a-InGaZnO4 (cooling rate 3 K/ps), O atom (bonded to 2 In and 2 Zn; 3.95 Å from the defect) at interstitial H (charge -1; as a hydroxyl; nearest metals Ga at 2.4 Å, In at 2.5 Å, In at 2.8 Å, In at 3.2 Å and Zn at 3.3 Å)
functional: HSE06 on r²SCAN geometries
remark: such values missed their lab check; a learned potential made the glass; it may ionize in a larger cell; metals trap two of the electrons, and in HSE06 such forms are almost never as stable as charge +1; includes a lasting rearrangement of the glass
nuclear quadrupole coupling constant C_Q of ¹⁷O: 1.27 MHz